Simulation summary

Y₄TiSb₅ (I4/m) / r²SCAN+rVV10 / magnetic moment per atom 0.00 Bohr magnetons per atom
YVI₅ (C2/m) / r²SCAN+U+rVV10 / E_f -1.18 eV atom⁻¹
Sc₅Pt₂Bi (Cmcm) / the RPA on formation and cohesion (on r²SCAN's orbitals) / E_coh (RPA) 5.07 eV atom⁻¹ / formation energy E_f at the RPA level -0.90 eV atom⁻¹
Cr₂Mo₂Te₅ (P1̄) / r²SCAN+rVV10 (remark: the magnetic order is undecided) / magnetic moment per atom 0.72 Bohr magnetons per atom
vanadium(IV) oxide(B) (C2/m), (601̄) surface / DFT-r2SCAN / surface energy 0.89 J/m^2
NiMnTi₂N₄ (P4/mmm) / DFT-r2SCAN / E_f -1.11 eV atom⁻¹
SnS₃ (R3̄m) / r²SCAN+rVV10 / theoretical density 3.70 g/cm³ / E_hull (compound itself excluded from the hull) 92 meV per atom / cohesion energy 3.47 eV atom⁻¹ / Fermi-level density of states 0.19 per eV per atom
CsRbTe (P-62m) / HSEsol / E_f -1.14 eV atom⁻¹
Ba₂LaRuNb₄O₁₅(110) surface (P4/mbm) / DFT-r2SCAN / E_vac − E_F 2.66 eV
FeIn2AlO6 (P-6m2) / DFT-HSE06 / largest site-resolved magnetic moment 3.85 μ_B / μ_0M_s 0.00 T / lowest energy among non-FM spin configurations, referenced to FM -197 meV per magnetic atom
In4SbAs3 (P-43m) / G0W0 from HSE06 with spin-orbit coupling / signed inversion gap at the G0W0 level (negative when bands are inverted) 0.07 eV / energy margin of the topological classification (G0W0) 0.07 eV / persistent inversion energy in the single-shot GW approximation 0.07 eV
D022 titanium trialuminide / DFT-r2SCAN / bulk modulus B_0 116 GPa; vs experimental value: bulk modulus 105.6 GPa (tI8, polycrystal, average of single-crystal constants)
BaCu₂S₂ (P2₁/c) / DFT-r2SCAN / theoretical density 5.12 g/cm³ / E_hull (compound itself excluded from the hull) -7 meV per atom / cohesion energy 4.28 eV atom⁻¹
Cs2Se2O7 (P1) / DFT-r2SCAN / bulk modulus B_0 15 GPa
Sr₂AgHgSnBi(101̄2) surface (P3m1) / r²SCAN+rVV10 (remark: perhaps lowered by a distortion) / surface energy 0.75 J/m^2
Sr₄ZnN₃ (P2/m), no spin / DFT-r2SCAN / volume 23.6 Å³ per atom